tetragonal Al3PSb2 (space group I4/mmm, #139); r2SCAN+rVV10; D(E) averaged from about 0.2 eV below to about 0.2 eV above EF 0.430 states/eV per atom
W2IrPt (space group Pmm2), +2% uniaxial strain along [010]; MACE-MPA-0 (machine-learned potential); energy relative to the unstrained structure 8.638 meV/atom; uniaxial stress (tension positive) 8.937 GPa